Simulation summary

When a surface Ru atom (bonded to 9 Ru, and to F of the adsorbate; level with the adsorbate-free surface's top heavy atom; one of 4 alike) beside intact adsorbed MoF6 on bare Ru(0001) slab (coverage 0.99 per nm²) is calculated with r²SCAN ΔSCF on r²SCAN+rVV10 geometries (remark: its lab check passed, but had no case like this; at best metastable, as a reacted form is lower), the E_B(Ru 3d5/2) (E_F = 0, calibrated to one experimental line) is 279.77 eV, the Ru 3d5/2 CLS relative to the substrate component is -0.22 eV, the Ru 3d5/2 initial-state shift vs. the substrate line is -0.14 eV and the final-state term of ΔE_B(Ru 3d5/2) relative to the substrate peak is -0.08 eV.